Computed values

compound	space group	functional	result
Rb2KZnF6	I4/m	r2SCAN meta-GGA	K quadrupolar coupling constant C_Q (absolute value) 0.491 MHz; highest K NQR frequency 0.245 MHz; zz component of the Zn electric-field-gradient tensor in its principal axis system -4.33 ×10²¹ V/m²; Zn quadrupolar asymmetry parameter η_Q 0.00; Zn quadrupolar coupling constant C_Q (absolute value) 12.8 MHz; highest Zn NQR frequency 3.84 MHz
CaYbH2Cl2	P4mm	r2SCAN meta-GGA	5d-projected electron count per Yb site in the occupied bands 1.3; occupied Yb 5d band center relative to the valence band maximum -5.60 eV; 4f-projected electron count per Yb site in the occupied bands 13.9; occupied Yb 4f band center relative to the valence band maximum -0.06 eV; 1s-projected electron count per H site in the occupied bands 1.4; occupied H 1s band center relative to the valence band maximum -4.84 eV
RbCeAlS4	P21/m	r2SCAN+rVV10	4p-projected electron count per Rb site in the occupied bands 6.0; occupied Rb 4p band center relative to the valence band maximum -10.16 eV; 5d-projected electron count per Ce site in the occupied bands 2.0; 4f-projected electron count per Ce site in the occupied bands 1.0; occupied Ce 4f band center relative to the valence band maximum -1.19 eV; 3p-projected electron count per Al site in the occupied bands 1.6
CoPt5As	P4/mmm	r2SCAN meta-GGA	ΔE_f -0.2 eV atom⁻¹
YMgGa	P-62m	r2SCAN meta-GGA	imaginary dielectric function ε_2 (interband only) at 3 eV 12; imaginary dielectric function ε_2 (interband only) at 5 eV 7.5
Sc6AuIn5	Cmmm	r2SCAN meta-GGA	shortest Sc–In distance 3.04 Å; shortest Sc–Au distance 3.05 Å
C31H26N2O4S2	P1	r2SCAN+rVV10 shifted to the HSE06 gap	refractive index at 589 nm in a direction 11° from the a axis 0.83; refractive index at 589 nm for light polarized nearly perpendicular to the ab plane 2.22; refractive index at 589 nm in a direction 10° from the b axis 2.30
Hf3NiGa2Al3	P-62m	r2SCAN meta-GGA	bulk modulus 137 GPa
Rh2IrS6	C2/m	r2SCAN meta-GGA	imaginary dielectric function ε_2 (interband only) at 0.5 eV 3.9; imaginary dielectric function ε_2 (interband only) at 0.75 eV 14; imaginary dielectric function ε_2 (interband only) at 1 eV 15; imaginary dielectric function ε_2 (interband only) at 1.25 eV 12; imaginary dielectric function ε_2 (interband only) at 1.5 eV 11; imaginary dielectric function ε_2 (interband only) at 2 eV 13
Y5Mg4Au	P4/mmm	r2SCAN meta-GGA	ΔE_f -0.3 eV atom⁻¹
C15H6BrF4N	P-1	HSE06 hybrid DFT	calculated band gap E_g 2.9 eV
Sc2Zr	R32	r2SCAN meta-GGA	mean atoms-in-molecules (AIM) basin volume for Sc 16.6 Å³; mean atoms-in-molecules (AIM) basin volume for Zr 39.4 Å³
La2Pd6SnB	R-3m	r2SCAN meta-GGA	perceptual lightness L* 75; CIE 1976 a* coordinate -2; CIELAB yellow-blue coordinate b* 7; C* 7
C15H12CdN4O4	P-1	r2SCAN+rVV10 shifted to the HSE06 gap	direct absorption onset at α = 1 μm⁻¹ 4.27 eV; calculated onset energy in excess of the band gap E_g 0.03 eV; direct absorption onset at α = 10 μm⁻¹ 4.89 eV; α_direct at λ = 589 nm 0.00 per μm; photovoltaic efficiency limit of a 0.5 μm film from direct optical transitions 0.0 %
MgGa7	Fm-3m	r2SCAN meta-GGA	mean Bader effective charge Q_B of Mg 1.57 e; mean Bader effective charge Q_B of Ga -0.22 e
Mg4IrGe	C2/c	r2SCAN meta-GGA	mean atoms-in-molecules (AIM) basin volume for Mg 8.1 Å³; mean atoms-in-molecules (AIM) basin volume for Ir 41.5 Å³; mean atoms-in-molecules (AIM) basin volume for Ge 49.7 Å³